Simulation summary

- Cu2ZnIn2Se3S2 (Cm): PET-OMAD-S (machine-learned potential) lowest Γ-point phonon frequency excluding acoustic modes (imaginary reported as negative) 39.60 cm-1
- Mg2SnO4 (Imma): r2SCAN+D3(BJ) E_form -2.48 eV per atom
- Ba3Sn2S7 (I4/mmm): PET-OMat-S (machine-learned potential) elastic constant C44 17.66 GPa, Hill-averaged Poisson ratio 0.318, longitudinal sound velocity v_l (polycrystalline) 4.064 km/s, v_t (polycrystal) 2.099 km/s, Θ_D (elastic) 232.0 K
- CsTlCaBrI3 (Imm2): HISS (remark: without LO-TO splitting) highest phonon wavenumber at q = 0 (without LO–TO splitting) 228 cm-1
- Ti4Ru3Ag (Pmmm): WC calculated E_g 0.00 eV
- Sc2S3 (R-3), at a pressure of 0.5 GPa: HSE06 calculated E_g 2.43 eV [expt.: Sc2S3 (Fddd) at ambient pressure: band gap 2.78 eV]
- InBSb2 (R3m): SevenNet-l3i5 (machine-learned potential) E_form 0.31 eV per atom
- Ba2LaFeO6 (Fm-3m): LC-ωPBE (remark: not the ground state) K_0 146 GPa